First-principles data

tetragonal Ga2GeTe in I-42d, #122 by DFT (r2SCAN) → heat of formation -0.24 eV atom⁻¹
rhombohedral AlSiPN4 in R-3, #148 by DFT (r2SCAN) → heat of formation -1.14 eV atom⁻¹
trigonal TaNbMoSi6 in P3_112, #151 by DFT (r2SCAN) → heat of formation -0.45 eV atom⁻¹
monoclinic Ga7BN8 in Cm, #8 by DFT (r2SCAN) → heat of formation -0.61 eV atom⁻¹
Sr4Bi3 in I-43d by r²SCAN+rVV10 → heat of formation -1.10 eV atom⁻¹
rhombohedral HfTa2Nb5 in R-3m, #166 by DFT (r2SCAN) → heat of formation 0.03 eV atom⁻¹
rhombohedral Li2Zr3N4 in R-3m, #166 by DFT (r2SCAN) → heat of formation -1.43 eV atom⁻¹
tetragonal CaCu2GeTe4 in I-42m, #121 by hybrid DFT (HSE06) → heat of formation -0.53 eV atom⁻¹